First-principles data

Q: What does r2SCAN+rVV10 + spin-orbit coupling give for single Hf vacancy in a freestanding 1T-HfS<sub>2</sub> monolayer (remark: such values missed their lab check)?
A: The transition level above valence band (0/-2) is 1.15 eV, the transition level below conduction band (0/-2) is 0.41 eV and the transition level relative to the vacuum level (0/-2) is -5.49 eV.

Q: What does rev-vdW-DF2 give for a vacancy of Mo beside O on S's site in free-standing monolayer 2H-MoS2 (remark: such values missed their lab check)?
A: The transition level above valence band (+1/0) is -0.04 eV, the transition level below conduction band (+1/0) is 1.76 eV, the transition level relative to the vacuum level (+1/0) is -6.20 eV, the transition level above valence band (0/-1) is 0.99 eV, the transition level below conduction band (0/-1) is 0.73 eV and the transition level relative to the vacuum level (0/-1) is -5.17 eV.